First-principles data

compound & case & method & remark & mixing energy relative to isostructural PbSnO2 and PbSnS2 sheets [meV atom⁻¹] \\
\hline
Pb2Sn2S3O & sheet & PBEsol & doubtful: it includes the strain energy of another functional's geometry & 101.9 \\